Relaxed structures from a DFT study of interstitial H near the interface of HfSiO4 on Si(001)

They can include metastable forms and reference structures, such as a clean host or a free molecule. Learned potentials proposed many of the starting structures, and made any amorphous part.

A periodic cell (H5Hf19O88Si123, charge +1), relaxed in r2SCAN:
235
Lattice="10.8885 0 0 0 10.8885 0 -1.2979 0.0441 32.6726" pbc="T T T"
O 9.231 1.438 0.126
O 1.192 3.947 0.053
O 3.578 6.821 0.057
Si 0.24 5.235 0.445
Si 4.814 5.782 0.431
Si 5.621 10.257 0.445
Si 8.091 2.511 0.618
Si 7.421 8.658 0.615
Si 10.339 0.359 0.673
Si 2.266 2.893 0.735
Si 2.543 7.935 0.717
Si 9.314 4.192 1.718
Si 6.47 1.251 1.757
Si 6.438 6.883 1.786
Si 3.832 9.539 1.846
Si 3.831 4.158 1.893
Si 9.18 9.579 1.868
Si 1.028 1.422 2.033
Si 1.092 6.737 2.05
Si 5.176 2.694 3.141
Si 7.874 5.496 3.078
Si 2.452 0.005 3.219
Si 10.544 8.181 3.212
Si 7.845 0.034 3.268
Si 10.564 2.855 3.277
Si 5.111 8.159 3.274
Si 2.491 5.436 3.374
Si 6.547 4.095 4.488
Si 3.791 1.393 4.567
Si 9.209 1.433 4.591
Si 9.176 6.825 4.555
Si 1.066 9.533 4.559
Si 6.487 9.542 4.611
Si 1.064 4.109 4.674
Si 3.807 6.835 4.688
Si 10.597 0.039 5.907
Si 7.859 2.776 5.944
Si 5.201 5.435 5.933
Si 5.129 0.031 5.95
Si 2.426 2.716 5.972
Si 10.558 5.495 5.951
Si 2.406 8.204 5.977
Si 7.847 8.175 5.955
Si 1.056 1.362 7.328
Si 6.499 1.401 7.292
Si 3.803 4.101 7.289
Si 9.22 4.119 7.325
Si 1.035 6.843 7.311
Si 6.512 6.806 7.337
Si 3.771 9.566 7.334
Si 9.233 9.559 7.271
Si 7.864 0.023 8.628
Si 2.423 5.471 8.629
Si 2.411 0.02 8.709
Si -0.307 2.742 8.676
Si 5.148 2.752 8.66
Si 7.871 5.462 8.711
Si -0.312 8.209 8.659
Si 5.133 8.181 8.681
Si 3.799 1.405 10.026
Si 9.197 1.368 10.02
Si 1.082 4.118 10.008
Si 3.749 6.82 10.034
Si 9.233 6.855 10.037
Si 6.521 9.556 10.018
Si 6.487 4.096 10.057
Si 1.043 9.53 10.052
Si 5.16 0.037 11.371
Si 7.827 2.702 11.405
Si 2.461 2.784 11.376
Si -0.272 5.492 11.361
Si 5.115 5.473 11.399
Si 2.396 8.167 11.425
Si 7.866 8.199 11.406
Si -0.34 10.889 11.377
Si 1.074 1.381 12.631
Si 9.225 4.116 12.648
Si 6.469 6.846 12.744
Si 3.805 9.562 12.711
Si 6.466 1.353 12.83
Si 3.792 4.127 12.817
Si 1.045 6.806 12.822
Si 9.214 9.545 12.805
Si -0.262 2.76 13.93
Si 2.417 0.045 14.001
Si 7.841 5.426 14.01
Si 5.141 8.247 14.13
Si 5.115 2.738 14.211
Si 2.437 5.479 14.207
Si -0.345 8.157 14.183
Si 7.82 10.857 14.198
Si 9.288 1.434 15.296
Si 1.027 4.03 15.421
Si 1.129 9.569 15.402
Si 3.647 1.383 15.508
Si 6.54 4.122 15.505
Si 9.067 6.792 15.461
Si 3.83 6.882 15.547
Si 6.503 9.485 15.676
Si -0.142 0.2 16.617
Si -0.535 5.248 16.62
Si 8.268 3.01 16.685
Si 5.593 5.889 16.718
Si 2.724 8.543 16.821
Si 4.886 10.788 16.81
Si 1.997 2.451 16.887
Si 7.302 7.543 16.897
O 9.334 4.106 17.299
O 0.879 1.286 17.383
O 3.84 9.66 17.543
H 9.959 10.356 17.642
O 0.296 6.125 17.704
H 7.05 1.589 18.045
O 5.415 0.835 18.105
O 7.889 2.102 18.08
H 5.229 5.485 18.098
O 2.057 8.211 18.278
O 2.371 2.996 18.366
O 7.612 7.552 18.509
Hf 0.581 7.166 19.307
O 3.162 0.661 19.591
Si 4.782 1.014 19.607
O -0.32 0.465 19.839
O 9.919 8.575 19.765
Hf 3.195 9.423 19.893
Hf 1.539 2.12 19.988
O 9.804 5.905 20.007
Hf 8.892 1.737 20.054
O 4.15 7.742 20.072
O 5.103 2.465 20.21
O -0.11 3.272 20.16
O 4.342 5.06 20.245
O 7.511 0.438 20.275
O 1.945 6.26 20.326
O 1.275 9.236 20.343
O 8.338 3.65 20.395
Hf 8.232 7.309 20.372
Si -0.227 9.847 20.511
O 5.212 10.552 20.455
Si 9.717 4.416 20.715
Si 3.519 6.38 20.732
Si 4.263 3.638 21.01
O 2.722 3.184 21.092
O 7.615 9.028 21.262
Si 6.617 10.376 21.441
O 7.042 6.248 21.653
O 1.393 0.959 21.883
O 3.181 9.78 22.041
O 9.306 1.676 22.078
O -0.631 9.927 22.068
O 9.929 4.74 22.293
O 3.637 6.584 22.309
O 9.296 7.38 22.342
O 4.92 3.889 22.498
O 6.915 0.599 22.632
O 5.743 9.266 22.59
Si 2.677 0.311 22.715
O 3.843 1.37 22.91
Si 8.011 1.689 23.136
Si 9.657 6.055 23.221
Hf 7.355 8.031 23.201
Hf -0.16 0.386 23.342
Hf 4.135 8.208 23.325
O 7.364 3.143 23.364
Hf 6.546 5.065 23.352
O 5.744 6.995 23.904
O 2.094 8.002 24.014
O 8.248 5.934 24.058
O 1.861 10.906 24.1
Hf 4.565 2.701 24.211
O 0.054 6.195 24.16
O 8.929 1.016 24.334
O 7.837 9.189 24.647
Si 1.353 6.824 24.87
O -0.229 10.022 24.95
O 5.696 1.328 24.997
O 5.615 4.4 25.158
O 2.444 5.663 25.195
O 3.991 9.223 25.154
O 2.998 3.115 25.33
Hf 1.771 9.428 25.743
Hf 8.872 10.336 25.814
Si 2.519 4.397 26.207
O 0.973 7.679 26.192
Si 5.918 1.114 26.566
Si 4.545 9.279 26.684
O 7.455 0.702 26.907
O -1.048 1.18 26.937
O 1.058 4.293 26.925
O 5.667 8.175 27.058
O 5.069 10.746 27.062
Hf 5.704 4.439 27.228
O 1.201 10.632 27.211
O 5.614 2.509 27.283
O 3.581 4.623 27.439
O 8.978 9.165 27.393
O 3.165 9.111 27.5
O 7.623 4.726 27.734
Si 0.214 0.786 27.817
O 1.139 2.027 28.382
O 5.181 6.161 28.64
Si 5.803 7.664 28.62
Hf 8.411 1.116 28.679
Hf 0.598 4.106 28.776
O 9.566 3.213 28.88
Si 8.476 8.896 28.901
O 3.546 0.857 29.046
Si 8.646 4.608 28.985
O 7.386 7.685 28.999
O -0.923 5.617 29.053
O -0.587 0.316 29.178
O 7.842 10.278 29.447
O 5.254 3.827 29.522
Si 2.319 1.708 29.566
O 1.619 5.727 29.633
O 4.908 8.59 29.573
Hf 3.672 5.06 29.701
Hf 3.349 9.797 29.674
O 7.162 2.085 29.77
O -1.081 8.521 29.812
O 2.411 3.32 29.885
O 1.62 8.786 29.92
O 7.722 4.558 30.327
Si 6.542 3.411 30.421
Hf 0.178 7.028 30.399
O 1.586 0.676 30.591
Hf 0.197 10.112 30.738
O 3.973 5.394 31.586
O 3.845 10.274 31.563
O -0.955 6.111 31.714
O 6.096 3.198 31.95
H 6.542 8.298 31.917
O -1.05 10.809 32.03
O 0.397 8.439 32.053
H 1.673 2.232 32.317

A periodic cell (H5Hf19O88Si123, charge +1), relaxed in r2SCAN:
235
Lattice="10.8885 0 0 0 10.8885 0 -1.2979 0.0441 32.6726" pbc="T T T"
O 1.233 3.937 0.048
O 9.26 1.432 0.127
O 3.615 6.819 0.067
Si 0.271 5.216 0.449
Si 4.845 5.773 0.434
Si 5.648 10.244 0.436
Si 8.118 2.501 0.623
Si 7.455 8.647 0.604
Si 10.364 0.351 0.681
Si 2.305 2.881 0.731
Si 2.568 7.925 0.714
Si 9.352 4.175 1.722
Si 6.505 1.231 1.758
Si 6.48 6.87 1.779
Si 3.867 9.525 1.842
Si 3.87 4.144 1.892
Si 9.214 9.562 1.865
Si 1.067 1.41 2.029
Si 1.129 6.719 2.05
Si 5.219 2.681 3.139
Si 7.918 5.485 3.075
Si 10.586 8.168 3.207
Si 2.495 10.883 3.216
Si 7.886 0.017 3.265
Si 10.608 2.84 3.277
Si 5.155 8.145 3.265
Si 2.535 5.422 3.373
Si 6.597 4.078 4.483
Si 3.84 1.378 4.564
Si 9.259 1.412 4.586
Si 9.225 6.809 4.551
Si 1.114 9.516 4.553
Si 6.537 9.521 4.605
Si 1.113 4.092 4.671
Si 3.858 6.817 4.682
Si 5.187 0.014 5.94
Si 10.65 0.021 5.902
Si 7.914 2.758 5.937
Si 5.254 5.418 5.928
Si 10.613 5.48 5.945
Si 2.479 2.702 5.969
Si 2.46 8.188 5.97
Si 7.9 8.157 5.951
Si 1.115 1.341 7.321
Si 6.559 1.379 7.286
Si 3.862 4.083 7.287
Si 9.281 4.098 7.314
Si 1.094 6.822 7.305
Si 6.572 6.782 7.332
Si 3.837 9.547 7.32
Si 9.292 9.537 7.265
Si 2.484 5.453 8.628
Si 7.927 10.888 8.623
Si -0.243 2.725 8.667
Si 5.213 2.733 8.652
Si 7.936 5.436 8.701
Si -0.247 8.189 8.652
Si 5.195 8.161 8.671
Si 2.487 10.893 8.692
Si 9.267 1.348 10.008
Si 3.868 1.388 10.021
Si 1.149 4.093 10.007
Si 6.558 4.068 10.049
Si 3.818 6.8 10.03
Si 9.302 6.826 10.025
Si 1.133 9.506 10.027
Si 6.584 9.53 10.011
Si -0.233 10.877 11.337
Si 5.226 0.016 11.364
Si 7.894 2.671 11.401
Si 2.54 2.769 11.38
Si 5.19 5.449 11.386
Si -0.204 5.467 11.357
Si 2.474 8.151 11.423
Si 7.933 8.166 11.389
Si 1.157 1.366 12.633
Si 9.294 4.085 12.639
Si 6.543 6.808 12.739
Si 3.887 9.544 12.719
Si 9.331 9.517 12.723
Si 6.542 1.308 12.828
Si 3.879 4.111 12.822
Si 1.131 6.776 12.811
Si -0.19 2.737 13.928
Si 7.895 5.369 14.007
Si 2.48 10.895 14.021
Si -0.271 8.135 14.137
Si 5.234 8.231 14.133
Si 7.977 10.816 14.118
Si 5.221 2.73 14.22
Si 2.534 5.476 14.218
Si 9.341 1.43 15.282
Si 1.085 4.042 15.407
Si 9.156 6.756 15.397
Si 1.151 9.549 15.4
Si 3.618 1.497 15.491
Si 6.638 4.071 15.552
Si 3.909 6.898 15.578
Si 6.797 9.347 15.57
Si -0.13 0.178 16.606
Si -0.471 5.257 16.595
Si 5.665 5.851 16.721
O 6.142 10.44 16.675
Si 8.356 2.943 16.779
Si 2.7 8.524 16.847
Si 4.658 0.051 16.92
Si 1.955 2.478 16.925
Si 7.423 7.446 16.866
O 9.396 4.144 17.25
O 0.895 1.259 17.376
O 3.753 9.738 17.602
H 9.99 10.313 17.626
O 0.311 6.15 17.702
O 8.113 2.043 18.091
H 5.309 5.48 18.113
H 5.092 1.004 18.283
O 2.036 8.205 18.304
O 2.325 2.986 18.414
O 7.659 7.514 18.486
Hf 0.513 7.176 19.325
O 3.057 0.674 19.683
O -0.383 0.482 19.846
Si 4.641 1.053 19.784
O 9.855 8.587 19.777
Hf 3.115 9.418 19.934
Hf 8.762 1.747 19.958
Hf 1.421 2.14 20.038
O 9.753 5.905 20.02
O 4.102 7.758 20.104
O -0.196 3.294 20.156
O 7.415 0.42 20.288
O 5.022 2.504 20.293
O 4.261 5.081 20.263
O 8.243 3.662 20.436
O 1.879 6.297 20.361
Hf 8.188 7.306 20.382
O 1.199 9.243 20.35
Si -0.303 9.869 20.519
O 5.144 10.545 20.45
Si 9.627 4.414 20.735
Si 3.453 6.405 20.76
O 2.62 3.22 21.131
Si 4.154 3.689 21.069
O 7.565 9.02 21.276
Si 6.583 10.376 21.459
O 6.992 6.249 21.667
O 1.335 0.981 21.905
O 9.269 1.685 22.094
O 3.118 9.795 22.06
O -0.686 9.936 22.081
O 9.87 4.745 22.31
O 3.576 6.596 22.335
O 9.249 7.383 22.351
O 4.832 3.933 22.541
O 5.69 9.273 22.592
Si 2.621 0.331 22.737
O 6.864 0.596 22.654
O 3.802 1.386 22.898
Si 7.972 1.696 23.128
Si 9.613 6.06 23.235
Hf 7.311 8.032 23.213
Hf -0.231 0.415 23.34
Hf 4.094 8.217 23.346
O 7.28 3.134 23.37
Hf 6.504 5.068 23.364
O 5.695 7.001 23.917
O 2.051 8.013 24.03
O 1.814 0.045 24.122
O 8.202 5.946 24.073
Hf 4.539 2.697 24.233
O 0.013 6.201 24.169
O 8.864 1.027 24.353
O 7.793 9.188 24.658
Si 1.309 6.833 24.884
O 5.631 1.296 25.023
O -0.275 10.041 24.957
O 5.584 4.396 25.177
O 2.405 5.675 25.211
O 3.954 9.239 25.164
O 2.969 3.124 25.339
Hf 1.723 9.441 25.746
Hf 8.829 10.347 25.817
Si 2.491 4.406 26.217
O 0.923 7.691 26.202
Si 5.878 1.101 26.591
Si 4.51 9.267 26.695
O 7.423 0.713 26.924
O 1.032 4.293 26.938
O 9.812 1.185 26.951
O 5.626 8.15 27.053
O 5.059 10.717 27.101
Hf 5.682 4.43 27.241
O 1.175 10.636 27.226
O 5.567 2.501 27.295
O 3.557 4.628 27.448
O 8.953 9.181 27.402
O 3.13 9.105 27.508
O 7.605 4.711 27.738
Si 0.186 0.791 27.826
O 1.119 2.027 28.391
Si 5.783 7.654 28.618
Hf 8.388 1.11 28.692
O 5.171 6.147 28.651
Hf 0.579 4.101 28.789
O 9.549 3.209 28.895
Si 8.455 8.897 28.908
O 3.535 0.859 29.041
Si 8.628 4.604 28.989
O 7.367 7.684 28.991
O -0.941 5.615 29.055
O -0.607 0.317 29.191
O 5.235 3.816 29.537
O 7.823 10.274 29.468
Si 2.307 1.704 29.565
O 1.604 5.722 29.643
O 4.89 8.581 29.57
Hf 3.657 5.054 29.707
Hf 3.338 9.797 29.671
O 7.145 2.084 29.783
O -1.098 8.516 29.815
O 2.396 3.314 29.892
O 1.612 8.777 29.917
O 7.704 4.562 30.331
Si 6.528 3.412 30.433
Hf 0.165 7.022 30.396
O 1.584 0.66 30.587
Hf 0.193 10.099 30.731
O 3.987 5.383 31.587
O 3.857 10.273 31.559
O -0.95 6.096 31.719
H 6.581 8.288 31.907
O 6.106 3.196 31.969
O -1.033 10.793 32.039
O 0.41 8.422 32.053
H 1.714 2.219 32.315

A periodic cell (H5Hf19O88Si123, charge -1), relaxed in r2SCAN:
235
Lattice="10.8885 0 0 0 10.8885 0 -1.2979 0.0441 32.6726" pbc="T T T"
O 9.26 1.441 0.134
O 1.22 3.951 0.059
O 3.603 6.825 0.06
Si 4.838 5.784 0.427
Si 5.639 10.255 0.432
Si 0.263 5.235 0.453
Si 8.119 2.511 0.63
Si 7.448 8.663 0.617
Si 10.363 0.358 0.685
Si 2.295 2.898 0.744
Si 2.563 7.935 0.718
Si 9.341 4.194 1.729
Si 6.493 1.249 1.759
Si 6.464 6.886 1.785
Si 3.856 9.541 1.844
Si 3.859 4.165 1.899
Si 9.203 9.582 1.879
Si 1.055 1.425 2.038
Si 1.117 6.739 2.056
Si 5.205 2.698 3.147
Si 7.901 5.503 3.085
Si 2.481 0.009 3.223
Si 10.572 8.187 3.221
Si 7.868 0.038 3.276
Si 10.594 2.858 3.287
Si 5.138 8.164 3.275
Si 2.52 5.442 3.383
Si 6.576 4.1 4.496
Si 3.819 1.398 4.572
Si 9.237 1.438 4.601
Si 9.204 6.831 4.564
Si 1.096 9.541 4.567
Si 6.513 9.545 4.619
Si 1.093 4.115 4.684
Si 3.837 6.842 4.696
Si 10.628 0.048 5.919
Si 5.231 5.442 5.944
Si 5.157 0.038 5.958
Si 2.457 2.722 5.981
Si 7.891 2.784 5.955
Si 10.588 5.503 5.961
Si 2.438 8.213 5.987
Si 7.876 8.181 5.966
Si 1.087 1.374 7.343
Si 6.528 1.407 7.3
Si 3.835 4.106 7.3
Si 9.251 4.13 7.338
Si 1.065 6.853 7.32
Si 3.803 9.575 7.347
Si 9.265 9.567 7.281
Si 6.544 6.813 7.352
Si 7.894 0.031 8.637
Si 2.454 5.481 8.636
Si 2.446 0.033 8.721
Si -0.274 2.758 8.692
Si 5.185 2.761 8.673
Si 7.904 5.471 8.73
Si -0.279 8.22 8.672
Si 5.166 8.192 8.696
Si 3.837 1.414 10.041
Si 9.218 1.387 10.026
Si 1.118 4.137 10.028
Si 3.783 6.823 10.043
Si 6.56 9.564 10.037
Si 6.521 4.104 10.077
Si 9.268 6.867 10.055
Si 1.077 9.544 10.063
Si -0.316 0.022 11.373
Si 5.207 0.054 11.389
Si 7.853 2.705 11.434
Si 2.511 2.808 11.387
Si -0.234 5.516 11.389
Si 5.143 5.476 11.416
Si 2.433 8.173 11.429
Si 7.906 8.209 11.433
Si 1.107 1.403 12.61
Si 9.258 4.132 12.665
Si 3.847 9.564 12.706
Si 6.505 6.842 12.766
Si 9.259 9.57 12.817
Si 6.478 1.38 12.874
Si 3.855 4.116 12.852
Si 1.079 6.844 12.851
Si 2.431 0.041 13.943
Si -0.213 2.778 13.932
Si 7.859 5.409 14.048
Si 5.188 8.26 14.144
Si 2.489 5.497 14.197
Si -0.264 8.249 14.224
Si 7.865 10.879 14.203
Si 5.081 2.682 14.304
Si 9.323 1.471 15.289
Si 1.063 4.082 15.415
Si 9.106 6.849 15.41
Si 6.594 4.058 15.549
Si 1.238 9.674 15.501
Si 3.517 1.213 15.646
Si 3.884 6.872 15.55
Si 6.57 9.491 15.684
H 2.519 0.093 16.576
Si -0.505 5.326 16.566
Si -0.131 0.281 16.658
Si 5.653 5.866 16.698
Si 8.356 2.994 16.779
Si 2.811 8.536 16.84
Si 1.977 2.501 16.911
Si 7.347 7.534 16.867
Si 4.946 10.736 16.859
O 9.363 4.225 17.244
O 0.741 1.47 17.485
O 4.032 9.493 17.624
H 9.956 10.397 17.64
O 0.317 6.196 17.672
O 5.378 0.812 18.128
O 8.197 2.074 18.096
H 5.267 5.523 18.091
O 2.114 8.205 18.299
O 2.415 3.015 18.389
O 7.643 7.54 18.492
Hf 0.587 7.18 19.3
O 3.143 0.631 19.611
Si 4.773 0.996 19.606
O 9.914 8.565 19.778
O -0.323 0.454 19.851
Hf 8.829 1.736 19.938
Hf 1.492 2.08 19.923
Hf 3.212 9.396 19.854
O 9.807 5.89 20.009
O -0.131 3.259 20.14
O 5.077 2.44 20.24
O 4.147 7.72 20.189
O 7.507 0.395 20.303
O 4.3 5.039 20.271
O 1.917 6.251 20.347
Hf 8.243 7.295 20.348
O 1.276 9.228 20.328
O 8.313 3.644 20.461
Si -0.224 9.844 20.51
O 5.194 10.535 20.479
Si 9.709 4.392 20.718
Si 3.481 6.349 20.781
Si 4.205 3.6 21.006
O 2.672 3.137 21.085
O 7.591 8.988 21.267
Si 6.616 10.365 21.434
O 7.037 6.225 21.65
O 1.371 0.942 21.886
O 9.328 1.661 22.109
O 3.162 9.755 22.059
O -0.624 9.895 22.075
O 9.958 4.732 22.296
O 3.574 6.523 22.369
O 9.282 7.36 22.357
O 4.879 3.87 22.498
O 5.731 9.24 22.608
Si 2.654 0.29 22.706
O 6.907 0.563 22.655
O 3.825 1.345 22.926
Si 8.01 1.668 23.116
Si 9.647 6.03 23.223
Hf 7.332 8.001 23.186
Hf -0.189 0.402 23.3
Hf 6.536 5.043 23.3
Hf 4.107 8.19 23.298
O 7.316 3.106 23.363
O 5.724 6.959 23.885
O 2.054 8 24.018
O 8.234 5.882 24.051
O 1.844 10.902 24.102
Hf 4.571 2.675 24.188
O 0.025 6.178 24.196
O 8.891 0.996 24.353
O 7.836 9.126 24.667
Si 1.328 6.82 24.882
O 5.684 1.306 25.013
O -0.24 10.025 24.955
O 5.617 4.383 25.168
O 2.433 5.671 25.216
O 3.967 9.192 25.154
O 3.01 3.116 25.325
Hf 1.733 9.435 25.71
Hf 8.855 10.32 25.783
Si 2.528 4.391 26.201
O 0.955 7.682 26.204
Si 5.909 1.095 26.575
Si 4.527 9.259 26.677
O 7.443 0.676 26.922
O 1.07 4.274 26.933
O -1.054 1.182 26.95
O 5.659 8.162 27.057
O 5.055 10.725 27.068
Hf 5.712 4.418 27.195
O 1.213 10.633 27.216
O 5.622 2.489 27.306
O 3.589 4.611 27.442
O 8.986 9.181 27.404
O 3.166 9.093 27.523
O 7.631 4.712 27.726
Si 0.211 0.776 27.814
O 1.134 2.016 28.395
O 5.197 6.141 28.638
Si 5.808 7.649 28.613
Hf 8.411 1.095 28.673
Hf 0.604 4.096 28.778
O 9.574 3.209 28.885
Si 8.48 8.893 28.901
Si 8.651 4.601 28.977
O 7.392 7.678 28.99
O 3.541 0.845 29.055
O -0.918 5.613 29.052
O -0.584 0.3 29.18
O 5.253 3.804 29.549
O 7.845 10.266 29.469
Si 2.315 1.697 29.574
O 1.625 5.718 29.636
O 4.917 8.563 29.584
Hf 3.689 5.045 29.691
Hf 3.357 9.774 29.651
O 7.182 2.076 29.783
O -1.079 8.509 29.818
O 2.415 3.31 29.889
O 1.624 8.777 29.921
O 7.727 4.557 30.321
Si 6.556 3.402 30.427
Hf 0.186 7.02 30.394
O 1.581 0.676 30.609
Hf 0.203 10.104 30.738
O 3.986 5.395 31.58
O 3.861 10.264 31.552
O -0.942 6.105 31.717
H 6.577 8.303 31.921
O 6.126 3.2 31.963
O -1.034 10.799 32.04
O 0.411 8.43 32.054
H 1.704 2.24 32.326

A periodic cell (H5Hf19O88Si123, charge +1), relaxed in r2SCAN:
235
Lattice="10.8885 0 0 0 10.8885 0 -1.2979 0.0441 32.6726" pbc="T T T"
O 3.568 6.818 0.031
O 9.235 1.444 0.115
O 1.182 3.948 0.05
Si 0.238 5.241 0.445
Si 4.81 5.785 0.419
Si 5.629 10.269 0.464
Si 8.093 2.516 0.611
Si 7.423 8.668 0.623
Si 10.345 0.369 0.668
Si 2.258 2.895 0.731
Si 2.548 7.934 0.723
Si 9.306 4.204 1.714
Si 6.472 1.267 1.761
Si 6.428 6.893 1.782
Si 3.83 9.548 1.847
Si 3.824 4.165 1.884
Si 9.183 9.593 1.867
Si 1.021 1.434 2.038
Si 1.089 6.743 2.051
Si 5.171 2.709 3.139
Si 7.864 5.51 3.072
Si 2.445 0.015 3.218
Si 10.542 8.195 3.21
Si 7.845 0.048 3.268
Si 10.553 2.869 3.279
Si 5.105 8.17 3.276
Si 2.487 5.444 3.374
Si 6.535 4.117 4.484
Si 9.164 6.845 4.549
Si 3.78 1.411 4.562
Si 9.196 1.453 4.598
Si 1.055 9.55 4.56
Si 6.479 9.561 4.609
Si 1.051 4.128 4.675
Si 3.794 6.851 4.689
Si 5.117 0.053 5.947
Si 10.587 0.058 5.908
Si 7.84 2.801 5.944
Si 5.188 5.455 5.933
Si 10.543 5.519 5.949
Si 2.413 2.735 5.97
Si 2.393 8.224 5.977
Si 7.837 8.195 5.953
Si 1.041 1.386 7.328
Si 6.471 1.435 7.293
Si 3.785 4.126 7.289
Si 9.199 4.149 7.322
Si 6.496 6.831 7.335
Si 1.013 6.872 7.312
Si 3.755 9.594 7.33
Si 9.218 9.583 7.271
Si 7.85 0.065 8.614
Si 2.402 5.499 8.623
Si 2.394 0.046 8.71
Si -0.325 2.775 8.668
Si 5.114 2.778 8.673
Si 7.848 5.488 8.713
Si -0.333 8.235 8.667
Si 5.116 8.213 8.674
Si 3.755 1.438 10.05
Si 9.176 1.413 10.014
Si 1.06 4.149 10.004
Si 3.724 6.855 10.021
Si 9.21 6.877 10.043
Si 6.503 9.607 9.994
Si 6.458 4.125 10.06
Si 1.021 9.567 10.057
Si -0.357 0.059 11.375
Si 5.148 0.076 11.364
Si 7.806 2.738 11.409
Si 2.396 2.813 11.408
Si -0.293 5.507 11.367
Si 5.075 5.505 11.389
Si 2.376 8.2 11.42
Si 7.845 8.259 11.377
Si 0.988 1.44 12.705
Si 9.201 4.141 12.669
Si 6.428 6.921 12.685
Si 3.783 9.608 12.692
Si 6.452 1.389 12.834
Si 3.747 4.162 12.817
Si 1.02 6.836 12.814
Si 9.198 9.604 12.78
Si 7.832 5.549 13.929
Si 2.42 0.106 13.989
Si -0.394 2.772 14.072
Si -0.348 8.229 14.147
Si 5.103 8.277 14.109
Si 5.094 2.785 14.195
Si 2.373 5.49 14.22
Si 7.793 10.871 14.203
Si 6.52 4.269 15.363
Si 9.042 6.899 15.405
Si 1.192 9.568 15.367
Si 9.252 1.303 15.463
Si 3.65 1.427 15.508
Si 0.951 4.072 15.488
Si 3.795 6.9 15.519
Si 6.47 9.501 15.647
Si -0.046 0.126 16.642
Si -0.586 5.408 16.622
Si 5.569 5.95 16.666
O 8.522 2.009 16.801
Si 2.759 8.562 16.799
Si 4.897 10.819 16.798
Si 1.999 2.481 16.884
Si 7.287 7.59 16.898
Si 7.899 3.506 17.07
O 0.884 1.314 17.372
O 9.186 4.474 17.422
O 3.885 9.655 17.507
O 0.282 6.339 17.631
H 10.125 10.266 17.705
H 5.22 5.455 18.021
O 5.442 0.805 18.065
O 2.432 3.01 18.348
H 7.105 3.408 18.307
O 2.107 8.277 18.282
O 7.629 7.578 18.52
Hf 0.654 7.197 19.32
O 2.886 0.47 19.643
O 7.509 1.03 19.645
Si 5.897 1.076 19.575
O 9.925 8.603 19.811
Hf 3.207 9.454 19.821
O -0.185 0.414 19.9
Hf 1.749 2.031 19.962
O 9.894 5.961 20.027
Hf 9.2 1.852 20.102
O 5.332 2.456 20.184
O -0.002 3.278 20.166
O 4.483 5.03 20.249
O 2.049 6.168 20.177
O 4.227 7.74 20.182
O 8.484 3.695 20.383
Hf 8.276 7.344 20.369
O 1.317 9.056 20.437
O 5.458 10.612 20.474
Si -0.128 9.8 20.57
Si 9.862 4.47 20.71
Si 3.589 6.328 20.695
Si 4.431 3.573 20.953
O 2.912 3.094 21.091
O 7.57 9.062 21.345
O 7.112 6.246 21.643
Si 6.421 10.175 21.741
O 1.435 0.96 22.026
O 9.384 1.622 22.062
O 3.243 9.721 22.069
O -0.561 9.891 22.12
O -0.857 4.763 22.3
O 3.559 6.437 22.303
O 7.013 0.623 22.422
O 9.329 7.383 22.391
O 5.027 3.81 22.489
Si 2.735 0.242 22.76
O 5.69 9.23 22.831
O 3.931 1.263 22.986
Si 8.08 1.657 23.113
Si 9.691 6.044 23.247
O 7.506 3.131 23.31
Hf 6.581 5 23.324
Hf 7.385 7.912 23.272
Hf 4.011 8.062 23.309
Hf -0.068 0.325 23.401
O 5.729 6.886 23.854
O 2.025 7.93 24.006
O 8.262 5.922 24.062
Hf 4.597 2.672 24.198
O 1.94 10.798 24.163
O 8.948 0.93 24.303
O 0.018 6.144 24.276
O 7.857 9.127 24.671
O 5.899 1.388 24.906
Si 1.352 6.756 24.921
O -0.184 9.956 25.003
O 5.674 4.359 25.138
O 2.472 5.606 25.177
O 3.961 9.005 25.183
O 3.035 3.063 25.337
Hf 1.803 9.363 25.805
Hf 8.907 10.271 25.838
Si 2.554 4.35 26.204
O 1.048 7.6 26.266
Si 5.986 1.1 26.481
Si 4.575 9.24 26.672
O 5.028 10.766 26.836
O 7.474 0.62 26.917
O -1.024 1.125 26.931
O 1.095 4.26 26.924
O 5.743 8.215 27.108
O 5.658 2.471 27.234
Hf 5.741 4.407 27.218
O 1.203 10.55 27.274
O 3.623 4.594 27.424
O 9 9.1 27.408
O 3.225 9.111 27.543
O 7.654 4.705 27.729
Si 0.231 0.746 27.832
O 1.172 1.99 28.359
O 5.196 6.154 28.625
Hf 8.422 1.085 28.686
Si 5.832 7.652 28.657
Hf 0.627 4.076 28.775
O 9.591 3.184 28.866
Si 8.501 8.857 28.924
O 3.598 0.823 29.024
Si 8.679 4.585 28.98
O 7.414 7.647 29.046
O -0.888 5.588 29.053
O -0.58 0.313 29.198
O 7.864 10.244 29.45
Si 2.365 1.673 29.534
O 5.291 3.812 29.49
O 1.649 5.696 29.628
O 4.934 8.566 29.617
Hf 3.699 5.043 29.692
Hf 3.37 9.777 29.703
O 7.177 2.058 29.769
O -1.046 8.503 29.823
O 2.45 3.286 29.858
O 1.645 8.75 29.946
O 7.754 4.53 30.32
Si 6.565 3.393 30.411
Hf 0.221 7.012 30.412
O 1.632 0.634 30.555
Hf 0.215 10.097 30.751
O 3.981 5.387 31.575
O 3.866 10.282 31.577
O -0.941 6.113 31.71
O 6.101 3.193 31.934
H 6.54 8.315 31.922
O -1.028 10.826 32.028
O 0.393 8.442 32.065
H 1.651 2.229 32.304
